First-principles data

## ZrOsP in Pnma
r2SCAN meta-GGA results
lightness (L*): 76
a* value: 1
CIE 1976 b* coordinate: 2
CIELAB chroma C*: 2

## Ba7Ru4O15Cl2 in R-3m
r2SCAN meta-GGA results
lightness (L*): 45
a* value: -5
CIE 1976 b* coordinate: -5
CIELAB chroma C*: 7

## Y₃RhGa₃ in C2/m
r2SCAN meta-GGA results
lightness (L*): 75
a* value: 0.00
CIE 1976 b* coordinate: 6
CIELAB chroma C*: 6

## Ba2Au7Ga in P-4m2
r2SCAN meta-GGA results
lightness (L*): 80
a* value: 0.00
CIE 1976 b* coordinate: 8
CIELAB chroma C*: 8

## Y₃Ag₄Ge₄ in Immm
r2SCAN meta-GGA results
lightness (L*): 74
a* value: 1
CIE 1976 b* coordinate: -1
CIELAB chroma C*: 2

## MnNi5Al4 in P4/mmm
r2SCAN meta-GGA results
lightness (L*): 70
a* value: 3
CIE 1976 b* coordinate: 0.00
CIELAB chroma C*: 3

## Hf2AlSi in P21/m
r2SCAN meta-GGA results
lightness (L*): 75
a* value: 0.00
CIE 1976 b* coordinate: 2
CIELAB chroma C*: 2

## pyrochlore Cd₂Re₂O₇
r2SCAN meta-GGA results
lightness (L*): 42
a* value: 15
CIE 1976 b* coordinate: -9
CIELAB chroma C*: 18

## La₄GeSbTe₂ in P2/m
r2SCAN+rVV10 results
lightness (L*): 64
a* value: -3
CIE 1976 b* coordinate: -1
CIELAB chroma C*: 3

## ordered PdSn₀.₅Ge₀.₅ in Pmn2₁
r2SCAN meta-GGA results
lightness (L*): 82
a* value: 0.00
CIE 1976 b* coordinate: 1
CIELAB chroma C*: 1

## Pd₂BiAs in R3̄m
r2SCAN meta-GGA results
lightness (L*): 83
a* value: 4
CIE 1976 b* coordinate: 6
CIELAB chroma C*: 7

## Sr₂MgIn₈ in P4/mmm
r2SCAN meta-GGA results
lightness (L*): 91
a* value: 0.00
CIE 1976 b* coordinate: 1
CIELAB chroma C*: 1